Calculated properties

Cd5Mg2STe6 (Cm), under uniaxial strain of -2% in the [010] direction by HSE06 hybrid DFT => calculated smallest direct gap 1.706 eV
hexagonal diamond Si (P63/mmc) by HSE06 hybrid DFT => calculated smallest direct gap 1.812 eV; vs experiment: Si (Fd-3m): smallest direct gap 3.48 eV
C2Cl4N3P (Cmcm), at 2 GPa by GW (G0W0@PBEsol) => calculated smallest direct gap 5.681 eV
Ge7Si (P-4m2) by revTPSS => calculated smallest direct gap 0.508 eV
RbIBr2 (R-3m), +1.2% uniaxial strain along [0001] by r²SCANh+SOC => calculated smallest direct gap 2.884 eV
BiLaSrBaO6 (Cm) by r2SCAN meta-GGA => calculated smallest direct gap 2.600 eV
Hg2Cd3S3Te2 (I-4m2), +2.4% [001] uniaxial strain, lateral dimensions fixed by HSE06 hybrid DFT => calculated smallest direct gap 0.624 eV, total energy per atom referenced to zero strain 2.777 meV/atom, uniaxial stress (tension positive) 1.429 GPa
Li2TlNbO4 (I-42m) by evGW@r²SCAN => calculated smallest direct gap 5.122 eV
TlHCl2 (P21/m) by rev-vdW-DF2 => calculated smallest direct gap 3.431 eV
C8H7BrO2 (P-1), at a pressure of 4 GPa by DSH => calculated smallest direct gap 4.254 eV
Pb5SrTe6 (C2/m), (001) plane strained biaxially by -1.5% by revPBE0 => calculated smallest direct gap 2.141 eV
β-SrGeP2O8, (001) plane strained biaxially by +2.4% by DD-r²SCANH => calculated smallest direct gap 8.422 eV, median of the energy distribution of optical transitions 16.64 eV
PbS (P63mc), (0001) plane strained biaxially by -1% by DFT-LDA => calculated smallest direct gap 0.251 eV; vs experiment: unstrained PbS (rocksalt, Fm-3m): smallest direct gap 0.41 eV (300 K)
Se2Br (C2/m), cell parameters taken from Se2Cl by HSE06+D3(BJ) => calculated smallest direct gap 1.578 eV
chalcopyrite GaCuS2 (I-42d) by GLLB-SC => calculated smallest direct gap 2.205 eV; vs experiment: band gap 2.33 eV
Al4In2As3P3 (P3m1), (0001) plane strained biaxially by -0.75% by GLLB-SC => calculated smallest direct gap 1.940 eV